Calculated properties

DFT (r2SCAN) gives orthorhombic Hf2InSi2 (space group Immm) a formation energy of -0.4 eV per atom.
DFT (r2SCAN) predicts that orthorhombic YRuIr (space group Imma) has a formation energy of -0.6 eV per atom.
hybrid DFT (HSE06) predicts that MnRhCoAl (space group P-42m) (remark: doubtful: it includes the strain energy of another functional's geometry) has a formation energy of -0.6 eV per atom.
SCAN+rVV10 gives orthorhombic Ga5N2PAs2 (space group Imm2) (remark: doubtful: it includes the strain energy of another functional's geometry) a formation energy of -0.3 eV per atom.
SevenNet-l3i5+D3(BJ) (machine-learned potential) gives monoclinic Se2Br (space group C2/m) (remark: doubtful: it relaxed to a cell whose proportions differ from the given one's by over 8%) a formation energy of -0.2 eV per atom.
HSE06+D3(BJ) predicts that trigonal NbW2S8 (space group P-3m1) (remark: doubtful: it includes the strain energy of another functional's geometry) has a formation energy of -0.3 eV per atom.
rVV10 predicts that triclinic C6H14CuN4O12 (space group P-1) has a formation energy of -0.9 eV per atom.
DFT-PBEsol gives trigonal Na3ClBr2 (space group P-3m1) a formation energy of -1.7 eV per atom.
DFT-PBEsol predicts that trigonal Pb2Zn2SSe3 (space group P3m1) has a formation energy of -0.4 eV per atom.
DFT (r2SCAN) predicts that cubic TiVO3 (space group Pm-3m) (remark: not the ground state) has a formation energy of -2.3 eV per atom.
DFT (r2SCAN) predicts that tetragonal Zr4TaC5 (space group I4/m) has a formation energy of -1.0 eV per atom.
DFT (LDA) predicts that Ti2Al3Pt3 (space group R-3m) (remark: doubtful: it includes the strain energy of another functional's geometry) has a formation energy of -0.7 eV per atom.
hybrid DFT (HSE06) predicts that rhombohedral NaFeSb2O6 (space group R3) (remark: not the ground state) has a formation energy of -1.5 eV per atom.
DFT-PBEsol gives rhombohedral Nb5Ga2C3 (space group R-3m) a formation energy of -0.6 eV per atom.
DFT-PBEsol predicts that Mo2Co5Ru (space group Amm2) has a formation energy of -0.1 eV per atom.
r²SCAN+D3(BJ) predicts that rhombohedral HfZrVSe6 (space group R3) has a formation energy of -1.3 eV per atom.
vdW-DF3-opt1 predicts that monoclinic Ge2H12Al2N2 (space group P21/c) (remark: doubtful: it includes the strain energy of another functional's geometry) has a formation energy of -0.1 eV per atom.
DFT (r2SCAN) predicts that ZnHg4S4Se (space group P1) (remark: doubtful: two programs disagree under PBEsol) has a formation energy of -0.3 eV per atom.
DFT (r2SCAN) gives monoclinic Pb3Mg2S5 (space group C2/m) a formation energy of -1.0 eV per atom.
RPA@r²SCAN predicts that orthorhombic GaB3N3P (space group Amm2) has a formation energy of -0.3 eV per atom.
DFT (r2SCAN) gives orthorhombic Zr3Co3Zn2Hg (space group Ama2) (Pm order with 67% unlike pairs) a formation energy of -0.2 eV per atom.
DFT (r2SCAN) gives orthorhombic Cu2ZnGeS4 (space group Ama2) a formation energy of -0.5 eV per atom.
DFT (r2SCAN) predicts that rhombohedral YGaCO (space group R-3m) has a formation energy of -1.6 eV per atom.
DFT (r2SCAN) predicts that Ba2SrRuS6 (space group I4/m) has a formation energy of -1.4 eV per atom.